Calculated properties

ZrSnSiO6 (Pmna, No. 53)
functional: r2SCAN+rVV10
energy of formation: -2.92 eV per atom

manganese gold antimonide (Mn2Au3Sb3) (C2/m, No. 12)
functional: r2SCAN+rVV10
density: 10.54 g/cm³
energy above competing phases: 76 meV/atom
cohesive energy: 3.47 eV/atom
states at Fermi level: 0.36 per eV per atom

potassium antimonide (KSb) (P21/c, No. 14)
functional: r2SCAN
shear modulus: 8 GPa
Young's modulus: 20 GPa

Zr2GeO6 (P21/c, No. 14)
functional: r2SCAN
volume: 11.1 Å³ per atom

zinc indium nitride (Zn2InN) (P3, No. 143)
functional: r2SCAN
density: 7.08 g/cm³
energy above competing phases: 64 meV/atom
cohesive energy: 2.52 eV/atom
states at Fermi level: 0.15 per eV per atom

Fe3VO6 (Ibca)
functional: r2SCAN+U
calculated least direct gap: 1.21 eV

gallium germanide (Ga2Ge) (Pmna, No. 53)
functional: r2SCAN
volume: 20.5 Å³ per atom

PtSi2As4 (P-1, No. 2)
functional: r2SCAN+rVV10
energy of formation: -0.22 eV per atom